Simulation summary

## a-InGaZnO4 (cooling rate 3 K/ps), In atom (neighbours O at 2.16, 2.19, 2.20, 2.21 and 2.24 Å; H at 1.89 Å; nearest metal Ga at 3.09 Å; 1.89 Å from the defect) at interstitial H (charge -1; as H on metal; nearest metals In at 1.9 Å, In at 2.0 Å, Ga at 2.7 Å, Ga at 2.8 Å and Zn at 3.0 Å)
r2SCAN ΔSCF results
remark: not checked against measurements; a learned potential made the glass; usually not the lowest form at this charge; without the cell's charged background, about 0.2 eV higher per unit of positive charge
core-electron binding energy shift ΔCEBE of In 3d from the In mean in the defect-free film: -0.22 eV